LAK gives In_Al in zinc-blende AlN (site fraction 1/27) (remark: doubtful: it includes the strain energy of another functional's geometry) a substitution energy of 3.64 eV. PET-MAD-S 1.6 (machine-learned potential) gives S substituting for C in Ti4InAlC2 [P-6m2] (1 in 8) a substitution energy of -0.08 eV.